First-principles data

| formula | theory | remark | distance to the nearest W atom (at its lowest site) [Å] | height above the clean surface's outermost atom (at its lowest site) [Å] | Bader charge (at its lowest site) [e] | magnitude of its Hirshfeld spin moment (at its lowest site) [μB] |
|---|---|---|---|---|---|---|
| one Ru adatom on O/W(110) (θ_O = 0.5 ML, 2×1 order, O in threefold hollows) | r2SCAN+rVV10 | the adatom is metastable, as it's lower once it enters or rearranges the surface | 2.29 | 0.60 | -0.36 | 0.00 |